Simulation summary

Formula & Symmetry & measured & Functional & Remark & Result \\
\hline
CaZr3Co2Si4 & Cm & - & r²SCAN & the magnetic order is undecided & largest local moment 0.89 μ_B; magnetic polarization J 0.00 T; modulus of the electron spin polarization P(E$_{F}$) 0.0 %; lowest energy among non-FM spin configurations, referenced to FM -2 meV per magnetic atom \\
MnTh2N4 & I4/mmm & - & r²SCAN & - & largest local moment 2.28 μ_B; magnetic polarization J 0.00 T; lowest energy among non-FM spin configurations, referenced to FM -207.6 meV per magnetic atom \\
AgMn$_{2}$FeSe$_{4}$ & I$\bar{4}$, no. 82 & - & r²SCAN & - & largest local moment 4.21 μ_B; magnetic polarization J 0.30 T; lowest energy among non-FM spin configurations, referenced to FM -273 meV per magnetic atom \\
alpha-Eu$_{2}$GeS$_{4}$ & - & - & r²SCAN & - & largest local moment 6.86 μ_B; magnetic polarization J 0.95 T; lowest energy among non-FM spin configurations, referenced to FM 2 meV per magnetic atom \\
UTa4Si3 & I4/mcm & - & GGA-PBE & - & largest local moment 1.51 μ_B; magnetic polarization J 0.00 T; modulus of the electron spin polarization P(E$_{F}$) 0.0 %; lowest energy among non-FM spin configurations, referenced to FM -3 meV per magnetic atom \\
Fe2NiPt & P4/mmm & Fe2NiPt (L1_0, P4/mmm): saturation magnetisation 1.66 T (film on MgO, nominal 25 at.% Ni, SQUID magnetometry) & GGA-PBE & - & largest local moment 2.83 μ_B; magnetic polarization J 1.51 T; modulus of the electron spin polarization P(E$_{F}$) 45 %; lowest energy among non-FM spin configurations, referenced to FM 60 meV per magnetic atom \\
Mn$_{2}$Ni$_{4}$AlSb & P4/mmm, no. 123 & - & r²SCAN & - & largest local moment 3.86 μ_B; magnetic polarization J 0.99 T; modulus of the electron spin polarization P(E$_{F}$) 26 %; lowest energy among non-FM spin configurations, referenced to FM 84 meV per magnetic atom \\
Ba4Ni3O9 & P312 & - & r²SCAN+U & the magnetic order is undecided & largest local moment 1.68 μ_B; magnetic polarization J 0.00 T; lowest energy among non-FM spin configurations, referenced to FM 0.0 meV per magnetic atom \\